Calculated properties

Compound & System & Functional & Remark & Result \\
\hline
a-InGaZnO4 model prepared by cooling at 3 K/ps & Zn atom (bonded to 4 O; 2.44 Å from the defect) at interstitial H (charge +1; as a hydroxyl; nearest metals Zn at 2.4 Å, Zn at 2.4 Å, In at 2.6 Å, Zn at 2.7 Å and In at 2.9 Å) & r²SCAN & such values missed their lab check; a learned potential made the glass & electric quadrupole interaction constant C_Q(⁶⁷Zn) -16.6 MHz; EFG tensor asymmetry 0.51 \\
Cl adsorbed on clean NiAl(110), coverage 8.7 nm⁻² & removal of one surface atom as Ni(g), 0.92 nm² cell & r²SCAN+rVV10 & not checked against measurements; an upper bound & E_rem, lowest value among the sites found, any ligands sourced from the surface 5.23 eV \\
Ru(0001) (clean surface) & reaction HfCpCl3 → Hf(C5H5)Cl2* + Cl* (HfCpCl3 = trichloro(cyclopentadienyl)hafnium) at a full inhibitor layer of bis(dimethylamino)dimethylsilane (bound by SiMe2(NMe2)2 → SiC6H17N2* + ½ H2; 1.9 per nm²), less one molecule per cell,, 1.57 nm² cell, gas at 10 Pa & transition-state theory on rev-vdW-DF2//r²SCAN+rVV10 & not checked against measurements; with estimated vibrations & Arrhenius activation energy for reaction from the adsorbed state (250 °C) 0.24 eV; log10 of the forward rate constant from the adsorbed state (s⁻¹) at 250 °C 10.8; base-10 logarithm of the reverse rate coefficient in s⁻¹ at 250 °C 9.7; log10 of forward reaction events per site per second at 250 °C, disregarding the reverse reaction 4.1 \\
diamond (carbon) & Au_C center, with the pure elements as reservoirs & HSE & not checked against measurements & formation energy (charge -2, Fermi level at VBM) 23.64 eV \\